Calculated properties

We ran r2SCAN+rVV10 on the reaction nPrCOOH → C4H7O2* + H* (by C-H scission; nPrCOOH = butanoic acid) on clean (110) surface of molybdenum (supercell area of 1.12 nm²) and found that its dTS(C–H) of the bond cleaved in the reaction is 1.53 Å and its lower bound on the imaginary frequency of the transition state is 973 cm-1. We ran rev-vdW-DF2 on the reaction 3 Al(CH3CH(CH2)CH3)3(g) + 1/2 [Cu(iPr-amd)]2(g) → CuAl2(s) + Al(CH3CH(CH2)CH3)2(iPr-amd)(g) + 7 CH3C(CH2)CH3(g) + 7/2 H2(g) (iPr-amd: N,N'-diisopropylacetamidinate) (remark: this method missed its lab check, putting depositions too far uphill) and found that its reaction energy (electronic) is 2.27 eV, its Gibbs reaction energy at 200 °C, all gases at 1 bar each is -4.30 eV, its Gibbs reaction energy at 300 °C, all gases at 1 bar each is -5.46 eV and its Gibbs reaction energy at 400 °C, all gases at 1 bar each is -6.63 eV. We ran r2SCAN + SOC on Ta3Ni2Si [#227] (crystal structure from r2SCAN) and found that its ⟨vF⟩ is 1.25 ×10⁵ m/s. We ran r2SCAN-D4//ωB97X-D3(BJ) on the gas-phase dissociative electron attachment e⁻ + InMe2(CF3) → InMe(CF3)⁻ + CH3 (remark: not checked against measurements) and found that its thermochemical threshold at 0 K is 0.46 eV. When a Ga atom (bonded to 5 O; 3.85 Å from the defect) at an O vacancy holding one H (charge +1; as H on metal; the missing O was bonded to 3 Ga; nearest metals Ga at 1.7 Å, Ga at 1.9 Å, Ga at 2.1 Å, Ga at 3.3 Å and Ga at 3.4 Å) in amorphous Ga2O3 is calculated with HSE06 on r2SCAN geometries (remark: such values missed their lab check; a learned potential made the glass), the gallium-71 quadrupolar coupling C_Q is -26.8 MHz. When the Si-N cleavage reaction in the SiN_x wet etch by aqueous HF (model cluster Si(NH2)2F-NHSiH3) (associative pathway, 2 additional explicit waters, etchant concentration 1 mol/L) is calculated with LC-ωPBE-D3(BJ)/SMD//B3LYP-D4 (remark: this method missed its lab check), the free energy of the pre-reaction complex with respect to the isolated reactants at 25 °C is 20.7 kJ/mol, the ΔG(INT1, adduct) at 25 °C relative to separated reactants is -49.1 kJ/mol, the G(TS2) − G(separated reactants) at 25 °C (TS2: Si–O formation + 2 H transfers) is 7.9 kJ/mol, the free energy of intermediate 2 (an adduct) with respect to the isolated reactants at 25 °C is -84.1 kJ/mol, the Gibbs free energy of the third intermediate (adduct) relative to the separated reactants at 25 °C is -35.2 kJ/mol and the fourth transition-state free energy with respect to infinitely separated reactants (hydrogen transfer, 25 °C) is -34.1 kJ/mol. When Pt3Sb [I4/mmm] (r2SCAN structure) is calculated with PBEsol, the ⟨vF⟩ is 4.39 ×10⁵ m/s. When 3-layer MoSe2 with AbA BcB CaC stacking (stacking listed bottom to top, anions in uppercase) is calculated with optB86b-vdW (remark: not checked against measurements), the interlayer spacing between layers 1 and 2 from the bottom (nearest atomic planes) is 3.170 Å and the interlayer spacing between layers 2 and 3 from the bottom (nearest atomic planes) is 3.170 Å. We ran HSE06 on r2SCAN geometries on La_i in amorphous SiO2 (Fermi level at the middle of the band gap) (remark: not checked against measurements; a learned potential made the glass) and found that its stable charge state q is 1 e. When Si dangling-bond defect of the N_2O≡Si type near the interface of Si4O5N2 on Si(001) (4.1 Å into the amorphous Si4O5N2 from interface 1, total charge 0, reaction: Si• + HCl → Si-Cl + H) is calculated with r2SCAN+rVV10 (remark: one path at one site in one model; the released atom ends up bonded, not free; a doubtful saddle; no saddle lies above both ends; not checked against measurements), the forward barrier height is 0.00 eV. When the etch step (*N)2SiF2 + H2O(g) → (*N)SiF2(OH) + *NH (H2O breaking the Si-N back bond; once the site has reacted with 1 HF) on amorphous Si3N4 with 4.3 F and 4.3 NH per nm² (site with one Si atom initially bonded to two F (1.58, 1.58 Å) and two N (1.73, 1.74 Å), 1.16 nm² surface cell) is calculated with r2SCAN+rVV10 (remark: this method missed its lab check on barriers; its edge-sharing tetrahedra may be unusually reactive; one patch of a glass that a learned potential made; one site of one small amorphous model; the surface is metastable, as it has a lower form), the activation barrier relative to the adsorbed state is 1.45 eV, the ETS − E_separated reactants is 0.92 eV and the reverse barrier is 1.68 eV. When dicobalt hexacarbonyl tert-butylacetylene adsorbed on hydroxylated monoclinic HfO2(-111), with 2.3 terminal OH and 2.3 bridging OH per nm² (0.76 intact molecules per nm²) is calculated with RPBE-D3//r2SCAN+rVV10 (remark: not checked against measurements), the adsorption energy E_ads (negative = exothermic) is -0.72 eV. We ran HSE06 on Pb replacing Ga (Pb_Ga) in CuAu-ordered GaAlAs2 (ordered alloy) (remark: this method missed its lab check on levels) and found that its PL FWHM (300 K, hole capture, initial charge 0) is 0.25 eV. We ran PBEsol on polar orthorhombic (Pca21) Hf0.75Zr0.25O2 (stress-free, one quasi-random Hf24Zr8O64 cell, uniform polarization reversal through the tetragonal structure) (remark: not checked against measurements) and found that its energy barrier for polarization reversal is 69.1 meV per formula unit and its switched charge density along c divided by two (Ps) is 54.4 μC/cm². We ran r2SCAN+rVV10 on Al0.75Sc0.25N (wurtzite), Y content 4.17% of cation sites (zero stress, one Al34Sc12Y2N48 SQS supercell, coherent switching path through the planar layered-hexagonal structure) (remark: this method missed its lab check; real films switch at far lower fields) and found that its forward-switching intrinsic Ec, from the steepest gradient of the energy–polarization path is 17.9 MV/cm and its intrinsic coercive field from the maximum slope of the switching path, backward is 17.0 MV/cm. We ran r2SCAN on wurtzite AlN with In on 16.7% of the cation sites ((0001) film at -1% biaxial strain, one quasi-random Al40In8N48 cell) (remark: the same calculation in r2SCAN+rVV10 missed its lab check) and found that its electromechanical coupling coefficient k_t² is 3.9 %. We ran PBEsol on rescaled r2SCAN geometries on a freestanding 0.72-nm-thick (110)-oriented thin film of Al3Sc [#221] (5 atomic layers thick, Al-terminated top and bottom, top side covered with 4.2 ordered F adatoms per nm²) (remark: this method missed its lab check on elements' work functions) and found that its WF (avg. of top and bottom faces) is 4.07 eV. When an S atom (bonded to H and C) of gaseous ethanethiol (EtSH) (free gas-phase molecule) is calculated with HSE06 ΔSCF on r2SCAN+rVV10 geometries, the S 2p3/2 XPS binding energy on the vacuum scale with single-line experimental calibration is 169.19 eV and the S 2p3/2 binding energy shift relative to S bonded to 2 H in gas-phase H2S is -1.01 eV. When gaseous AlMe(OH)2 (name: dihydroxo(methyl)aluminium) is calculated with ωB97X-D3(BJ), the zero-point energy is 1.725 eV. When GaAs [#216] (under [110] uniaxial compressive stress) is calculated with r2SCAN (remark: past the first instability in r2SCAN), the length of the most stretched Ga–As bond at 16% compressive strain is 2.431 Å, the length of the most stretched Ga–As bond at 16.6% compressive strain is 2.431 Å and the length of the most stretched Ga–As bond at 18% compressive strain is 2.435 Å. When the gas-phase reaction YCp2(SMe) → YCp2 + SMe is calculated with ωB97M-V//PBE0-D3(BJ) in PySCF (remark: not checked against measurements), the DH_298 (bond dissociation enthalpy) is 385.8 kJ/mol. We ran r2SCAN on a native N interstitial (N_i) in cubic BN (ground-state configuration in each charge state) (remark: not checked against measurements) and found that its lowest eigenvalue of the elastic dipole tensor in charge state -1, with the Fermi level at the VBM (positive for lattice expansion) is 18.0 eV, its middle of the three eigenvalues of the elastic dipole P, charge state q = -1, Fermi level pinned at the VBM, P > 0 for expansion is 18.0 eV and its highest principal component of the elastic dipole tensor, P_max (charge state -1, Fermi level at the valence band maximum, positive for expansion of the host) is 49.9 eV. We ran optB86b-vdW on a 4-layer stack of GaSe in AbbA BccB AbbA BccB stacking (stacking listed bottom to top, anions in uppercase) (remark: not checked against measurements) and found that its average electrostatic potential at the atoms of layer 2 relative to those of layer 1 (layers numbered from the bottom) is -13.5 mV, its average electrostatic potential at the atoms of layer 3 relative to those of layer 2 (layers numbered from the bottom) is 25.5 mV and its average electrostatic potential at the atoms of layer 4 relative to those of layer 3 (layers numbered from the bottom) is -36.0 mV. When the gas-phase reaction SiMe3(Me-amd) → SiMe3 + Me-amd (Me-amd: N,N'-dimethylacetamidinato) is calculated with a collision-limit estimate on PBE0-D3(BJ) (remark: not checked against measurements), the upper bound on log10(k∞/s⁻¹) at 200 °C is -21.6, the upper bound on log10(k∞/s⁻¹) at 300 °C is -14.3 and the upper bound on log10(k∞/s⁻¹) at 400 °C is -9.1. When a surface W atom (bonded to H and 10 W, and to Si of the adsorbate; 0.1 Å above the adsorbate-free surface's top heavy atom; one of 6 alike) beside intact adsorbed trisilylamine on pristine tungsten (110) substrate (surface coverage 0.88 nm⁻²) is calculated with PBEsol ΔSCF on r2SCAN+rVV10 geometries (remark: its lab check passed, but had no case like this; partly dissociated, with a bond stretched by over 18%; at best metastable, as a reacted form is lower), the W 4f7/2 XPS peak position on a Fermi-referenced binding-energy scale calibrated with one measured line is 31.11 eV and the W 4f7/2 relative binding energy (substrate line set to zero) is -0.28 eV. We ran r2SCAN+rVV10 on AlN (wurtzite), Sc content 33.3% of cation sites ((0001) film, equibiaxial strain -1%, one SQS realization (Al32Sc16N48), lowest unconstrained path found for polarization switching in 48 f.u.) (remark: not checked against measurements) and found that its energy barrier for polarization reversal is 66.5 meV per formula unit. We ran r2SCAN on rock salt Al0.75Sc0.25N with Hf on 8.33% of the cation sites and C on 8.33% of the anion sites (stress-free, one quasi-random Al32Sc12Hf4C4N44 cell) (remark: the same calculation in r2SCAN+rVV10 missed its lab check) and found that its relative energy with respect to the wurtzite phase is 182.7 meV per formula unit. When wurtzite Al0.67Sc0.33N with Zn on 12.5% of the cation sites and compensating vacancies on 4.17% of the N sites (stress-free, one quasi-random Al26Sc16Zn6N46 cell) is calculated with r2SCAN+rVV10 (remark: this method missed its lab check), the electromechanical coupling coefficient k_t² is 21.1 %. We ran r2SCAN on an O atom (bonded to 1 In and 3 Zn; 3.04 Å from the defect) at an O vacancy (charge 0; the missing O was bonded to 4 Zn; nearest metals Zn at 1.7 Å, Zn at 1.9 Å, Zn at 1.9 Å, Zn at 3.0 Å and In at 3.4 Å) in amorphous InGaZnO_x (In/Ga/Zn molar ratio 1/1/4) (remark: such values missed their lab check; a learned potential made the glass) and found that its oxygen-17 quadrupolar coupling C_Q is 3.50 MHz and its EFG asymmetry parameter η is 0.60. We ran HSE06 on the H-decorated N_O defect in the near-interface region of a-Al2O3 on bixbyite In2O3(001) (7.2 Å deep in bixbyite-phase In2O3, relative to interface 1) (remark: one site in one model; the passivant doesn't stay bonded at the defect; an unsure charge correction; this method missed its lab check) and found that its EV-referenced ε(+4/0) of bixbyite In2O3 is 1.25 eV. When the reaction OH* + BuSH → SBu* + H2O (BuSH = butanethiol) on amorphous Si2N2O surface terminated with 1.7 NH2, 3.4 OH and 3.4 NH groups per nm² (cell footprint 1.18 nm², gas pressure set to 10 Pa) is calculated with transition-state theory on r2SCAN+rVV10 (remark: this method missed its lab check on sticking probabilities; its edge-sharing tetrahedra may be unusually reactive; one patch of a glass that a learned potential made; the slab has a lower form; with estimated vibrations), the base-10 logarithm of the per-site net rate in s⁻¹ at 150 °C, assuming no competing reactions is -12.9, the base-10 logarithm of the per-site net rate in s⁻¹ at 250 °C, assuming no competing reactions is -10.7, the base-10 logarithm of the per-site net rate in s⁻¹ at 350 °C, assuming no competing reactions is -9.2 and the base-10 logarithm of the per-site net rate in s⁻¹ at 450 °C, assuming no competing reactions is -8.1. We ran r2SCAN on YReB4 [#55] (geometry optimized at the r²SCAN level, axis convention c < a < b) and found that its ballistic conductance per unit area across the (111) plane is 0.298 ×10¹⁵ S/m².